compound & symmetry & system & theory & valence band maximum below the vacuum level [eV] \\
\hline
Ba3MnNb2O9 & P-3m1 & (01-12) surface, ending in half a plane of O over BaNbO, from the bulk band edges & HSE06 & 5.05 \\
TeF4 & P212121 & (100) surface, ending in F over F and TeF, from the bulk band edges & HSE06 & 8.78 \\